First-principles data

We ran GGA-PBEsol on C on In's site in zinc-blende InP (F-43m) (charge -1, C relaxed off the site) (remark: rough, as its electronic state depends on the k-points) and found that its d(C–P) for the 3 closest P neighboring C or its starting site is 1.83 Å and its interatomic distance between C and the 4th nearest of the phosphorus atoms neighboring it or its starting position is 3.21 Å.